Task: estimate the r2SCAN meta-GGA result for an additional beryllium atom in the amorphous Hf41Si11N48 matrix (relaxed from the largest voids, mean over sites) (remark: a learned potential made the glass).
Answer: Be magmom, relaxed site 0 μB and nearest-neighbour distance from Be at its equilibrium position 1.62 Å

Q: What does r2SCAN+rVV10//rev-vdW-DF2 give for HCO on the (0001) face of ruthenium precovered by 1,3-cyclohexadiene at 1.9 per nm² (1.59 nm² cell, chd: 1,3-cyclohexadiene) (remark: the same calculation in rev-vdW-DF2 missed its lab check on clean surfaces; an adsorbed state may be short-lived)?
A: The energy of formation from CH4(g), H2O(g) and H2(g) is 1.24 eV.

Task: estimate the r2SCAN+rVV10//rev-vdW-DF2 result for the reaction TiCl4* → TiCl3* + Cl* on Al-terminated γ-TiAl(110) precovered with 8.8 H per nm² (1.37 nm² cell) (remark: the same calculation in rev-vdW-DF2 missed its lab check on clean surfaces' barriers; the energy of spin polarization is rev-vdW-DF2's; the slab's lower magnetic state isn't used).
Answer: intrinsic activation energy of the surface step, from the adsorbed reactant 0.52 eV, E_TS − E(gas-phase reactant) -2.05 eV and change in apparent activation energy relative to the clean surface, both measured from the gas phase -0.09 eV

Q: What does rev-vdW-DF2 give for the band of the bend of CH bonded to two C and Cu (the 8th highest in wavenumber of 8 such; one mode per cell) at the reacting site after the step RuCp2 → Ru(C5H5)* + C5H5* on adsorbate-free Cu(111) (0.9 nm² cell) (remark: not checked against measurements; the product may have lower forms)?
A: The integrated IR absorption intensity per cell, polarised along the surface normal is 0.0 km/mol.

Q: What does CCSD(T)//ωB97X-D3(BJ) give for the gas-phase ion-pair formation e⁻ + Sn(NMe2)2 → Sn(NMe2)⁻ + NMe2⁺ (rearranged) + e⁻ (remark: not checked against measurements)?
A: The thermochemical threshold at 0 K is 7.69 eV.

Q: What does LAK on r2SCAN geometries give for a Ga atom (bonded to 4 O; 3.56 Å from the defect) at an O vacancy with one H 3.0 Å away (charge -1; as H on metal; the missing O was bonded to 3 Ga; the metals nearest to the vacant site are Ga at 1.4 Å, Ga at 1.7 Å, Ga at 2.2 Å, Ga at 3.5 Å and Ga at 3.5 Å) in In-Ga-O in the amorphous phase (In:Ga at. ratio 1:5) (remark: such values missed their lab check; a learned potential made the glass; metals trap two of the electrons, and in HSE06 such forms are almost never as stable as charge +1; includes a lasting rearrangement of the glass; the sign means little, as η is near 1)?
A: The quadrupole interaction constant C_Q of the ⁷¹Ga nucleus is 13.3 MHz.

Q: What does r2SCAN+rVV10 give for CH4 adsorbed on the Pt(111)(2×2)-O surface with O in fcc hollows at 1/4 ML (coverage 0.94 per nm², intact)?
A: The q_ads (Bader, net) is 0.02 e and the change in surface work function due to the adsorbate is -0.18 eV.

Q: What does DD-RSH-CAM give for a Rh atom occupying an Al lattice site (RhAl) in tetragonal ordered In0.5Al0.5P (P-4m2, #115) (remark: less sure for a partly filled d or f shell; a charge may not be stable; a lower state may be missing)?
A: The (2+/1+) double donor level above the valence band is 0.05 eV and the (2+/1+) double donor level below the conduction band is 2.32 eV.

Task: estimate the r2SCAN meta-GGA result for an unsupported Ø 1.57 nm nanowire with [100] axial orientation, made of orthorhombic TiSi2 (Fddd, #70) (with a the shortest axis and c the longest, 66 atoms per repeat, as Ti22Si44) (remark: this method missed its lab check on elements' work functions; partly reconstructed from the ideal cut).
Answer: work function 4.31 eV

Task: estimate the ωB97M-V/SMD//B3LYP-D4 with 12 explicit outer waters result for aqueous-phase [Mn(C2H4NO2)(OH)(H2O)3] (octahedral, sextet, ligand bound by 1 amine N and 1 carboxyl O; ligand, in any protonation state: glycinate).
Answer: sum of IAO charges on the outer-shell water molecules -0.17 e

Q: What does HSE06 (partly with r2SCAN force constants) + T-matrix give for a Co atom occupying a Sn lattice site (CoSn) in cassiterite (SnO2) (neutral, 1 unpaired electron) (remark: not checked against measurements; leaves out scattering by the defect's spin or reorientation)?
A: The lowest phonon scattering resonance frequency (sharp or broad) from phase-shift analysis is 4.5 THz.

Q: What does LDA on r2SCAN+rVV10 geometries give for a ferroelectric Pca2_1 Hf0.5Zr0.5O2(001) film sandwiched between Ti-terminated TiC(111) electrodes under short-circuit conditions (8 cation planes thick, ordered alloy, rock-salt TiC strained to fit the film, abrupt single-domain model, polarization counted from cubic fluorite) (remark: the same calculation in r2SCAN+rVV10 missed its lab check; includes any change in the interface's bonding)?
A: The electron barrier change ΔΦ_n upon polarization switching (away from the electrode minus toward it) is 0.39 eV.

Task: estimate the DD-PBE0 result for an interstitial O2 molecule in amorphous In-Ga-Zn oxide (In:Ga:Zn = 1:1:2) (Fermi level at the conduction band minimum, against O2 gas) (remark: a learned potential made the glass; not checked against measurements, and a related check on crystals missed; without dispersion).
Answer: site-to-site standard deviation of the formation energy E_f in the -1 charge state (sites beside voids) 0.48 eV and site-to-site standard deviation of the formation energy E_f in the -2 charge state (sites beside voids) 0.60 eV

Q: What does HSE06 hybrid DFT give for O interstitial near the amorphous ZrO2/amorphous SiO2 interface (0.8 Å into the amorphous ZrO2 from interface 1, bonded to 2 O at charge +2, bonded to 3 Zr at charge -2) (remark: one site in one model; its depth differs with its charge)?
A: The net spin moment, q = +2 is 0.00 μB, the d_min of the O atom (bond to O, q = +2) is 1.408 Å and the IAO-based partial atomic charge on O at total charge +2 is 0.00 e.

Task: estimate the rev-vdW-DF2 on r2SCAN+rVV10 geometries result for the reaction Si-O + HBr → Si-Br + H-O of one molecule with one Si-O bond in fluorinated silicate glass (SiOF) containing 7 at.% F (Si36F8O68 cell) (at one 1.62 Å bond picked for a low transition state, with the attacked Si bonded to 1 F and 3 O, and the leaving O to 2 Si at an angle of 122° to the bond) (remark: barely checked against measurements; the glass is a bond-switching model; probably about 0.2 eV too low, to judge by coupled cluster on molecules; the attacked bond doesn't fully break).
Answer: transition state energy E_TS (referenced to the free gas and pristine glass) 0.99 eV and barrier to reaction from the molecule's energetically most favourable state beside the bond 0.87 eV

Q: What does r2SCAN-D4/SMD//B3LYP-D4 with no outer waters give for the aqueous conversion of [Cr(C2H5O7P2)(H2O)4] (octahedral, quartet, ligand bound by 2 phosphoryl O, protonated at alcohol O and phosphoryl O) to [Cr(C2H6O7P2)(OH)(H2O)3] (octahedral, quartet, ligand bound by 2 phosphoryl O, protonated at alcohol O and phosphoryl O ×2) (balanced by liquid water; ligand, in any protonation state: 1-hydroxyethane-1,1-diphosphonate) (remark: not checked against measurements)?
A: The standard Gibbs energy change (ΔG°, 25 °C) is -0.4 kJ mol⁻¹.

Task: estimate the G0W0@ωB97X-D3(BJ)//ωB97X-D3(BJ) result for gaseous ReF5 (name: rhenium pentafluoride) (remark: not checked against measurements).
Answer: binding energy of occupied level 7, counted from the highest, with levels of like energy grouped 17.8 eV, binding energy of occupied level 8, counted from the highest, with levels of like energy grouped 18.7 eV, binding energy of occupied level 9, counted from the highest, with levels of like energy grouped 19.0 eV, binding energy of occupied level 10, counted from the highest, with levels of like energy grouped 36.1 eV, binding energy of occupied level 11, counted from the highest, with levels of like energy grouped 36.8 eV and binding energy of occupied level 12, counted from the highest, with levels of like energy grouped 38.3 eV

Q: What does binary-encounter-Bethe (BEB) theory on G0W0 levels//ωB97X-D3(BJ) give for gaseous GeOI2 (name: diiodooxogermanium) (remark: not checked against measurements)?
A: The Maxwell-averaged electron ionisation rate coefficient ⟨σv⟩ at T_e = 2 eV is 5.1e-16 m³/s, the Maxwell-averaged electron ionisation rate coefficient ⟨σv⟩ at T_e = 3 eV is 4.2e-15 m³/s, the Maxwell-averaged electron ionisation rate coefficient ⟨σv⟩ at T_e = 5 eV is 2.6e-14 m³/s and the Maxwell-averaged electron ionisation rate coefficient ⟨σv⟩ at T_e = 10 eV is 1.2e-13 m³/s.

Task: estimate the HSE06 hybrid DFT result for V_O+N near the 4H-SiC(0001)/Al2O3 interface (0.8 Å into the amorphous Al2O3 from interface 1, the Si face, (0001), of 4H-SiC against Al2O3) (remark: one site in one model; includes a wider rearrangement of the stack; this method missed its lab check).
Answer: thermodynamic charge-state transition energy (0/-1) measured from the valence band top of 4H-SiC 0.95 eV

Q: What does PBEsol on HSE06 geometries give for the N-H pair (N_B–H_i) in h-BN (at the measured lattice, charge 0, spin 1/2, about Cs symmetry, nucleus: N with 1 N at 1.40 Å and 2 B at 1.44 to 1.48 Å, 1.4 Å from the atom with the most spin, mean of 2 alike)?
A: The a_iso(¹⁴N) is -2.26 MHz, the ¹⁴N dipolar HFCC A_dip (A∥ = A_iso + 2A_dip) is 3.77 MHz, the quadrupolar coupling constant C_Q for nitrogen-14 is 3.44 MHz and the atomic spin population (Voronoi partitioning) is 0.071 electrons.

Task: estimate the r2SCAN meta-GGA result for a vacant O site with 2 N occupying 2 adjacent O sites, near the amorphous SiO2/amorphous InGaZnO4 interface (0.3 Å into the amorphous SiO2 from interface 1) (remark: one site in one model; one charge is only metastable; the defect moves or rebonds away from this site; includes a wider rearrangement of the stack; the same calculation in HSE06 missed its lab check).
Answer: (0/-1) charge transition level above the VBM of amorphous InGaZnO4 3.87 eV and (0/-2) charge transition level above the VBM of amorphous InGaZnO4 2.79 eV

Task: estimate the RPBE on r2SCAN+rVV10 geometries result for a shorted capacitor of polar (Pca21) Hf0.5Zr0.5O2 (001) between W(110) electrodes (8 cation planes thick, ordered alloy, bcc W strained to fit the film, abrupt single-domain model, polarization counted from cubic fluorite, with Pt in place of the metal of the electrode's first plane at its top interface, polarized away from the top interface) (remark: not checked against measurements; an electrode reconstructed).
Answer: E_z in the film (+z along the out-of-plane polarization) -0.9 MV/cm

Q: What does HSE06 hybrid DFT give for a Cr atom occupying a Ga lattice site (CrGa) in cubic GaP (in its lowest form at each charge) (remark: not checked against measurements)?
A: The Ω_rel for q = -1 with E_F at the valence-band maximum is 2.9 Å3, the defect relaxation volume in charge state -1 at E_F = E_CBM is 6.1 Å3, the minimum dE_f/dε over defect orientations for biaxial tensile strain in the (001) plane, q = -1, E_F at the VBM is -79 meV/%, the biaxial strain coefficient of the defect formation energy ((001) plane, tensile positive), highest value over all orientations, charge state -1, Fermi energy at the valence-band edge is 13 meV/%, the minimum ∂E_form/∂ε over orientations, uniaxial tension along [110] with lateral relaxation, charge state -1, Fermi level at E_v is -39 meV/% and the upper limit over orientations of the formation energy vs. tensile strain slope, uniaxial stress along [110], charge -1, Fermi energy at the valence band edge is 6 meV/%.

Q: What does r2SCAN+rVV10 give for a surface Mo atom (bonded to 10 Mo, and to Zn of the adsorbate; level with the adsorbate-free surface's top heavy atom; one of 3 alike) beside intact adsorbed ZnMe2 on adsorbate-free Mo(110) (coverage 0.89 per nm²) (remark: at best metastable, as a reacted form is lower)?
A: The smallest bond length d(Mo–Mo) is 2.63 Å, the longest Mo–Mo bond length is 3.16 Å and the distance from surface Mo to the bonded Zn atom of the adsorbate is 3.09 Å.